compound  symmetry  case  method  remark  result
aqueous silicon–hydrogen bond oxidation in the Si(SiH<sub>3</sub>)<sub>2</sub>(OH)–H cluster model of Si with H<sub>2</sub>SO<sub>5</sub> as the oxidizer  -  single-step oxidation, alternative to the lowest path found, 3 added explicit waters, 1 M preassembled etchant  ωB97M-V/SMD//B3LYP-D4  this method missed its lab check; probably too high, as this functional overestimates saddles with a long O-O bond  maximum Gibbs energy rise from the reactants or any minimum to a later transition state at 25 °C 124.3 kJ/mol
α-Ga2O3  R-3c  interstitial Si, charge +4, no free-carrier scattering, 1e20 defects/cm³, averaged over directions  r²SCAN + T-matrix and Boltzmann transport  this method missed its lab check on dopants that give free carriers; the defect's scattering is probably a little low  lattice contribution to thermal conductivity at 300 K including boundary scattering with L<sub>b</sub> = 20 nm 4.68 W/(m K); lattice contribution to thermal conductivity at 300 K including boundary scattering with L<sub>b</sub> = 100 nm 6.64 W/(m K); lattice contribution to thermal conductivity at 300 K including boundary scattering with L<sub>b</sub> = 1000 nm 9.58 W/(m K)
V diffusion along the Σ7 (21-30)[0001] symmetric tilt grain boundary in hcp Ru  -  -  RPBE  the same calculation in r2SCAN missed its lab check  relative stability of substitutional V (energy above the lowest-energy V state there) 0.00 eV; relative energy of the substitutional V–vacancy pair on Ru sites, referenced to the most stable V state there 1.14 eV; V interstitial(cy) energy relative to the V ground-state configuration there 1.20 eV
triclinic Ge<sub>4</sub>SeS<sub>3</sub>  P-1  aluminum interstitial, chemically ordered alloy  r²SCAN+rVV10  the spin is unsure; a lower state may be missing  unpaired electron number in the q = +3 state 0.0; unpaired electron number in the q = +2 state 1; unpaired electron number in the q = +1 state 0.0; on-site magnetic moment of Al in the +2 charge state, integrated over the PAW sphere 0.01 μ_B